Crystal	Space group	System	Functional	Workfunction [eV]
FeGeAsO(001) surface	No. 129	As-terminated, with 2 Ge beneath	r2SCAN+rVV10	3.76
Ti4AgIn5	P4/mmm	(001) surface, ending in Ag over In	r2SCAN meta-GGA	4.13
MnCoB3	Cmcm	(010) surface, ending in Co over B	r2SCAN meta-GGA	5.03
C15 YRh2(111) surface	-	terminated by a half-occupied layer of Y, with 3 Rh beneath	r2SCAN meta-GGA	2.98
La4IrPtAu2(111) surface	No. 10	La4IrPtAu2-terminated, with La4IrPtAu2 beneath	r2SCAN meta-GGA	3.13
Ba4SrGa5Sn(0001) surface	No. 187	BaGa-terminated, with 3 Ga beneath	r2SCAN meta-GGA	2.26
ZrNb5C5(001) surface	No. 12	Nb-terminated, with NbC beneath	r2SCAN meta-GGA	3.01
bismuth manganite (BiMnO3)	No. 62	(010) face, O-terminated, with Mn beneath	r2SCAN meta-GGA	4.42
Fe2Co2Ge(10-11) surface	No. 166	Ge-terminated, with Fe beneath	r2SCAN meta-GGA	4.62
AgCuHgGeTe4(112) surface	No. 82	Te-terminated, with Te, Te, Te and AgCuHgGe beneath	r2SCAN+rVV10	5.70
La6As3PS2(001) surface	No. 12	terminated by a half-occupied layer of As, with La and S beneath	r2SCAN+rVV10	2.93
Ba3Sb4O	P21/c	(011) surface, ending in Sb over Sb	r2SCAN+rVV10	4.22
RhP3	Im-3	(110) surface, ending in P over 2 P	r2SCAN meta-GGA	4.97
VAuGa(001) surface	No. 129	Au-terminated, with Ga beneath	r2SCAN meta-GGA	4.45
VCoSi	Pnma	(210) surface, ending in Si over V	r2SCAN meta-GGA	4.83
ZrRh4Zn2Ga(100) surface	No. 123	ZrRh2Zn-terminated, with Rh2ZnGa beneath	r2SCAN meta-GGA	4.38
Y2Mg	Cmcm	(021) surface, ending in Mg over Y	r2SCAN meta-GGA	3.11
ScCo2RuC(100) surface	No. 123	ScCo-terminated, with CoRuC beneath	r2SCAN meta-GGA	3.89
tetragonal tungsten bronze Ba3Ta5O15(110) surface	-	terminated by a half-occupied layer of O, with a half-occupied layer of Ba, O, a half-occupied layer of O and Ta2O2 beneath	r2SCAN meta-GGA	1.79
Pt3Ga(110) surface	No. 140	terminated by a half-occupied layer of Pt, with Pt beneath	r2SCAN meta-GGA	5.10
CaCu2Sn2(100) surface	No. 12	terminated by a half-occupied layer of Ca, with Sn beneath	r2SCAN meta-GGA	2.53
NiTeF2(100) surface	No. 13	F-terminated, with Ni beneath	r2SCAN+rVV10	5.28
CaRhIn4(101) surface	No. 51	Ca-terminated, with In beneath	r2SCAN meta-GGA	3.46
Mn3Pd5(001) surface	No. 65	Mn2Pd2-terminated, with MnPd3 beneath	r2SCAN meta-GGA	4.39
YPt2Si2	P4/nmm	(112) surface, ending in PtSi over Y2Pt2Si2	r2SCAN meta-GGA	4.24
NbCrSi	P-62m	(10-10) surface, ending in Nb over Si	r2SCAN meta-GGA	4.04
Ba2GaSn3	Cm	(100) surface, ending in Ba over Ga	r2SCAN meta-GGA	1.56
Ba3LaB24(100) surface	No. 123	Ba3La-terminated, with 4 B beneath	r2SCAN meta-GGA	1.75
Ti5NbSb2	P-4m2	(100) surface, ending in half a plane of Ti over Ti2Sb	r2SCAN meta-GGA	3.40
Zr6ZnSn(110) surface	No. 200	terminated by 2 Zr, with 2 Zr and 2 Zr beneath	r2SCAN meta-GGA	3.37
Zr5Si3N(0001) surface	No. 193	Zr2N-terminated, with Zr3Si3 beneath	r2SCAN meta-GGA	2.56
Fe3Co4Si(101) surface	No. 139	terminated by a half-occupied layer of Co, with Fe, Co, Fe, Co and Fe beneath	r2SCAN meta-GGA	4.19